Calculated properties

Q: What does r2SCAN+D3(BJ)-ATM give for Al3GaSiO8 (space group Cm) (remark: doubtful: it includes the strain energy of another functional's geometry)?
A: The ΔH_mix relative to Al4SiO8 (C2/m) and Ga4SiO8 (C2/m) is 9.688 meV per atom.